At the the study of a defect (r2SCAN+rVV10, against HSE06's band edges) level, a H interstitial (H_i) in alpha-arsenic telluride shows a formation energy of the defect with the Fermi level at mid-gap, under growth conditions that favour it of 1.75 eV.
At the r2SCAN+rVV10 level, the (02-21) surface of Sc6Ga2O [P-3m1] shows a vacuum work function of 3.6 eV.
At the the study of a defect in HSE06 (with r2SCAN's lattice and size correction) level, a substitutional P impurity at the Si site (PSi) in Sm3Si6N11 [P4bm, tetragonal] (remark: 4f levels left out) shows a HSE06 defect acceptor level above the VBM of 3.47 eV, a distance of the deepest charge transition level from the closer band edge, calculated with HSE06 of 0.77 eV and a dopant donor level below the CBM (HSE06) of 0.77 eV.
According to HSE06 with spin-orbit coupling where it matters, at 300 K, ordered Ga0.75Al0.25N [Pm, monoclinic] has a m*_DOS,e (HSE06) of 0.24 mₑ.
At the r2SCAN+rVV10 level, AuIn5Se8 [Cmm2, orthorhombic] (no spin) shows an E_f of -0.6 eV atom⁻¹.
Experimentally, Mn2Sb (P4/nmm) has a formation enthalpy of -7.8 kcal/mol (298 K). According to r2SCAN, tetragonal dimanganese antimonide has an E_f of -0.2 eV atom⁻¹.
According to r2SCAN, the (301) surface plane of FeCo4Ni4 [I4/mmm, tetragonal] (slab: large) has a r2SCAN-calculated adsorption energy E_ads for H2O of -0.54 eV, a r2SCAN-calculated adsorption energy E_ads for NH3 of -0.87 eV and an adsorption energy of H2O relative to that of NH3 at the r²SCAN level of 0.33 eV.
In experiments on MnAl6 (Cmcm), the formation enthalpy is -21.6 kcal/mol (298 K). According to r2SCAN, orthorhombic MnAl6 has an E_f of -0.1 eV atom⁻¹.
According to r2SCAN, the (30-31) surface plane of TaRu3 [P6_3/mmc, hexagonal] has a vacuum work function of 4.7 eV.
According to r2SCAN, the (102) surface plane of stannite-type Cu2HgSiTe4 has a specific surface energy of 0.3 J/m^2.
When ZrO2 (tetragonal, P42/nmc) is measured, the mean surface energy is 0.9 J/m² (nanostructure, surface enthalpy, nanocrystalline samples, area from XRD crystallite size, oxide melt solution calorimetry). At the r2SCAN level, the (201) surface of ZrO2 [P42/nmc] shows a specific surface energy of 1.3 J/m^2.
At the r2SCAN+rVV10 level, the (0001) surface plane of Ba2PtZn [P6_3/mmc, hexagonal] shows a vacuum work function of 2.5 eV.